{"compound": "HgBe3STe3", "space_group": "Amm2", "method": "r²SCAN", "density [g/cm³]": 5.711, "mean distance to the nearest neighbour [Å]": 2.332, "lattice constant a [Å]": 4.035, "lattice constant b [Å]": 8.052, "lattice constant c [Å]": 11.50, "mean distance from the Be site to its 4 nearest neighbours [Å]": 2.417}
{"compound": "monoclinic Mg2BN2Br", "space_group": "#15", "method": "HSE06+BSE", "refractive index at 589 nm with excitons": 2.107}
{"compound": "Ti2WMoS2Se6", "space_group": "Pmm2", "system": "+2% biaxial strain in the (010) plane, other dimensions held", "method": "rVV10", "density of states within about 0.4 eV of the Fermi level [states/eV per atom]": 0.608, "energy relative to the unstrained cell [meV/atom]": 9.487, "mean in-plane stress, positive in tension [GPa]": 3.407}
{"compound": "rhombohedral ZrTi2RuN4", "space_group": "#160", "method": "SOGGA", "remark": "doubtful: it includes the strain energy of another functional's geometry", "formation energy [eV per atom]": -1.32}
{"compound": "cubic PtCu2Al", "space_group": "#216", "method": "PET-OMat-S (machine-learned potential)", "formation energy [eV per atom]": -0.46}
{"compound": "rhombohedral In2Al5Sb7", "space_group": "#160", "method": "AM05", "mean electron effective mass [electron masses]": 0.06}
{"compound": "trigonal Ba3S2Te", "space_group": "#164", "method": "PET-OMAD-S (machine-learned potential)", "lowest optical phonon at the zone centre (negative if imaginary) [cm⁻¹]": 59.25, "mean lattice thermal conductivity at 300 K [W/(m K)]": 2.374, "lattice thermal conductivity across the c axis at 300 K [W/(m K)]": 2.319, "lattice thermal conductivity along the c axis at 300 K [W/(m K)]": 2.485, "mean lattice thermal conductivity at 300 K with a single isotope of each element [W/(m K)]": 2.386}
{"compound": "orthorhombic Hf4AuZn", "space_group": "#65", "method": "HISS", "volume [Å³ per atom]": 20.2}